First-principles data

When the interstitially B-doped Σ5 (210)[001] symmetric tilt GB in CsCl-type RuAl (areal solute density 0.84 atoms/nm²) is calculated with r2SCAN meta-GGA (remark: not checked against measurements), the minimum E_seg with respect to an equivalent bulk RuAl site (negative if bound) is -1.20 eV.